Calculated properties

CdZnO2 (space group R3m), (11-20) surface, 5.1 Å film by PBE -> surface energy 0.68 J/m2